Computed values

cyclo[C(CHC)CHCHCHCHCH] adsorbed on Ru(10-15) was studied in rev-vdW-DF2, where its shortest C–Ru bond length between adsorbate and surface equals 2.17 Å and its longest C-C bond length in the adsorbate equals 1.48 Å. a free-standing (101) slab of tetragonal (P42/nmc) HfO$_2$ with 6 cation layers (indexed using lattice constants 3.6 × 3.6 × 5.2 Å, uncoated, 1 V_O and 2 Hf-site Nd per lateral cell of 45 Å², dopants confined to the second cation plane from the top) was studied in PBEsol on r²SCAN+rVV10 geometries (remark: not checked against measurements; the doped film is only metastable), where its solution energy (taking up hexagonal Nd2O3 and giving off monoclinic HfO2) equals -0.604 eV per Nd and its Δ(E$_{vac}$,near − E$_{vac}$,far) on doping (faces near to and far from the dopants) equals -1.24 eV. An O atom (bonded to 1 In and 2 Ga; 2.61 Å from the defect) at an O vacancy (charge 0; the missing O was bonded to 2 Ga and 1 Zn; nearest metals Ga at 1.4 Å, Ga at 1.4 Å, Zn at 2.1 Å, In at 3.1 Å and Zn at 3.2 Å) in amorphous In-Ga-Zn-O (In:Ga:Zn = 1:1:2) was studied in LAK on r²SCAN geometries (remark: such values missed their lab check; a learned potential made the glass), where its electric quadrupole coupling constant C_Q of the O-17 nucleus equals 5.68 MHz. An O atom (bonded to 1 In and 3 Zn at 1.93 to 2.11 Å) in amorphous InZnO_x (In/Zn = 1/3) (sample 1, generated by quenching, no defect introduced) was studied in HSE06 on r²SCAN geometries (remark: such values missed their lab check; a learned potential made the glass), where its electric quadrupole coupling constant C_Q of the O-17 nucleus equals 4.68 MHz. the reaction WO2Cl2* → WOCl2* + O* on Si-terminated tetragonal WSi2(112) was studied in harmonic transition-state theory on optB88-vdW//rev-vdW-DF2 (remark: the same calculation in rev-vdW-DF2 missed its lab check on barriers; the surface itself rearranges; an earlier saddle may be higher; it probably has a faster way to split), where its base-10 logarithm of the per-site reverse rate constant in s⁻¹ at 300 °C and unit coverages equals 6.3. An O atom (bonded to 1 In, 1 Ga and 1 Zn at 1.83 to 2.12 Å) in amorphous In-Ga-Zn-O (In:Ga:Zn = 3:1:2) (sample 4, generated by quenching, no defect introduced) was studied in r²SCAN with semicore states (remark: such values missed their lab check; a learned potential made the glass), where its electric quadrupole coupling constant C_Q of the O-17 nucleus equals 4.86 MHz. Interstitial O next to interstitial O in beta-Ga2O3 in C2/m (charge -1, spin 1/2, about Ci symmetry, nucleus: Ga with 4 O at 1.84 to 1.88 Å, 2.48 Å from the atom with the most spin, mean of 2 alike) was studied in r²SCAN on HSE06 geometries (remark: this charge is never the stable one), where its C$_Q$(⁶⁹Ga) equals -14.1 MHz and its spin density integrated over the atom's Voronoi cell equals 0.000 electrons. ZrO$_2$ (polar orthorhombic, Pca2_1) co-doped with Gd on 12.5% and Si on 6.25% of cation sites, with charge-compensating vacancies on 3.12% of the O sublattice (fully relaxed Zr$_{26}$Gd$_4$Si$_2$O$_{62}$ supercell, one special quasi-random structure) was studied in r²SCAN+rVV10 (remark: the polar phase is strongly distorted), where its average dynamical charge of Gd, Born (transverse) equals 4.05 e, its average dynamical charge of Zr, Born (transverse) equals 5.30 e, its average dynamical charge of Si, Born (transverse) equals 3.89 e and its average dynamical charge of O, Born (transverse) equals -2.61 e.